First-principles data

Compound	Case	Method	Remark	ΔE_B(Ga 2p3/2) relative to the substrate line [eV]	Ga 2p3/2 core-level shift excluding final-state screening, relative to the same line of the substrate [eV]	Ga 2p3/2 core-level shift from the substrate line (final-state part only) [eV]
OH-covered β-Ga2O3(010) (terminal hydroxyl density 5.8 nm⁻², bridging hydroxyl density 5.8 nm⁻²)	Ga atom (in CH3Ga; bonded to C, and to 4 O of the surface) of the adsorbed product of the step O-H* + O-GaMe2* → (O)2GaMe* + CH4 (earlier: GaMe3 binds at O-H and loses Me as CH4), coverage 0.73 per nm²	r2SCAN ΔSCF on r2SCAN+rVV10 geometries	its lab check passed, but had no case like this; the product may have lower forms	-0.34	-0.41	0.07